Ta2WRu9 [#123], neutral tantalum vacancy defect (Vac_Ta), 48-atom host supercell by DFT (PBEsol) => DOS within ~0.4 eV of EF 1.093 states/eV per atom